{"compound": "vacuum-separated ZrO2 (001) slab containing 6 cation layers and constructed from the monoclinic structure (space group P21/c)", "system": "with 4 H2O taken up on each face per 27 Å² cell", "method": "r2SCAN+rVV10", "remark": "the same calculation in HSE06 missed its lab check; some molecules are loosely bound and turn easily; sensitive to the arrangement of H; the k-mesh can miss a band edge", "ionisation energy from the bulk band edge (mean of both faces) [eV]": 6.83}
{"compound": "a free-standing (110) film of 8 cation layers cut from monoclinic (P21/c) Hf0.5Zr0.5O2", "system": "Hf and Zr in alternate planes, in-plane lattice relaxed, with areas as cut, bare", "method": "one-shot HSE06 on r2SCAN+rVV10 orbitals and geometries", "remark": "not checked against measurements; the k-mesh can miss a band edge", "E_vac − E_VBM averaged over both surfaces [eV]": 6.83, "depth of the conduction band minimum below the vacuum level, averaged over both faces [eV]": 1.46, "theoretical band gap (counting any surface states) [eV]": 5.37}
{"compound": "free-standing slab model of the anatase (I41/amd) TiO2 (101) surface containing 4 cation layers", "system": "2×1 cell, with 4 HF taken up on each face per 39 Å² cell", "method": "one-shot HSE06 on r2SCAN+rVV10 orbitals and geometries", "remark": "this method missed its lab check; some molecules are loosely bound and turn easily; sensitive to the arrangement of H; the k-mesh can miss a band edge", "ionisation energy from the bulk band edge (face with the higher vacuum level) [eV]": 9.50, "ionization energy from the bulk VBM at the surface with the lower vacuum level [eV]": 9.04}
{"compound": "free-standing wz-ZnO(0001) (bulk space group P6_3mc, thickness of 3 cation layers)", "system": "2×2 cell, with 2 × (F⁻ added on the positive face and H⁺ added on the negative face) per 36 Å² cell", "method": "one-shot HSE06 on r2SCAN+rVV10 orbitals and geometries", "remark": "this method missed its lab check; sensitive to the arrangement of H; the k-mesh can miss a band edge", "ionisation energy I from bulk Ev at the surface with positive bound charge [eV]": 7.82, "bulk-based ionization potential (IP) of the negative polar face [eV]": 6.06}
{"compound": "vacuum-separated HfO2 (110) slab containing 8 cation layers and constructed from the monoclinic structure (space group P21/c)", "system": "with 1 × (3 O replaced by 2 N) on each face per 38 Å² cell", "method": "one-shot HSE06 on r2SCAN+rVV10 orbitals and geometries", "remark": "not checked against measurements; the k-mesh can miss a band edge", "E_vac − E_VBM averaged over both surfaces [eV]": 6.09, "depth of the conduction band minimum below the vacuum level, averaged over both faces [eV]": 1.56, "theoretical band gap (counting any surface states) [eV]": 4.54}
{"compound": "free-standing (01-11) film of 6 cation layers cut from hexagonal (P-3m1) La2O3", "system": "indexed on a 3.9 × 3.9 × 6.1 Å cell, 2×1 cell, with 1 NH3 taken up on each face per 55 Å² cell", "method": "one-shot HSE06 on r2SCAN+rVV10 orbitals and geometries", "remark": "not checked against measurements; sensitive to the arrangement of H; the k-mesh can miss a band edge", "E_vac − E_VBM averaged over both surfaces [eV]": 5.49, "depth of the conduction band minimum below the vacuum level, averaged over both faces [eV]": 0.98, "theoretical band gap (counting any surface states) [eV]": 4.50}
{"compound": "unsupported (100) nanosheet comprising 6 cationic layers of orthorhombic Pca21-Hf0.5Zr0.5O2", "system": "polar axis c, Hf and Zr in alternate planes, 1×2 cell, bare, doped with 2 Y for Hf and 1 O vacancy per 51 Å² cell, dopants in the outermost cation layer at the face with the lower vacuum level before doping", "method": "one-shot HSE06 on r2SCAN+rVV10 orbitals and geometries", "remark": "not checked against measurements; the doped film is only metastable; the k-mesh can miss a band edge", "ionisation energy (face with the higher vacuum level before doping) [eV]": 8.36, "ionisation energy (face with the lower vacuum level before doping) [eV]": 6.95, "electron affinity (face with the higher vacuum level before doping) [eV]": 3.39, "electron affinity (face with the lower vacuum level before doping) [eV]": 1.98, "theoretical band gap (counting any surface states) [eV]": 4.97}
{"compound": "a free-standing (100) film of 6 cation layers cut from α-PbO2-type (Pbcn) SnO2", "system": "indexed on a 4.7 × 5.7 × 5.2 Å cell, with 2 HF taken up on each face per 30 Å² cell", "method": "one-shot HSE06 on r2SCAN+rVV10 orbitals and geometries", "remark": "this method missed its lab check; sensitive to the arrangement of H; the k-mesh can miss a band edge", "ionisation energy from the bulk band edge (mean of both faces) [eV]": 9.49}
{"compound": "a free-standing (001) film of 6 cation layers cut from β (C2/m) Ga2O3", "system": "indexed on a 12.2 × 3.0 × 5.8 Å cell, 2×1 cell, with 1 NH3 taken up on each face per 37 Å² cell", "method": "r2SCAN+rVV10", "remark": "the same calculation in HSE06 missed its lab check; sensitive to the arrangement of H; the k-mesh can miss a band edge", "ionisation energy from the bulk band edge (mean of both faces) [eV]": 6.70}
{"compound": "unsupported (001) nanosheet comprising 6 cationic layers of orthorhombic Pca21-HfO2", "system": "polar axis c, 1×2 cell, with 2 × (OH⁻ added on the positive face and H⁺ added on the negative face), doped with 2 Lu for Hf and 1 O vacancy per 52 Å² cell, dopants in the middle layers", "method": "r2SCAN+rVV10", "remark": "not checked against measurements; sensitive to the arrangement of H; the k-mesh can miss a band edge; 4f levels left out", "ionization energy at the positive polar face [eV]": 6.68, "IP on the negative side of the polarization [eV]": 7.09, "electron affinity (positive polarization face) [eV]": 2.36, "Eea (negatively polarised face) [eV]": 2.77, "theoretical band gap (counting any surface states) [eV]": 4.32}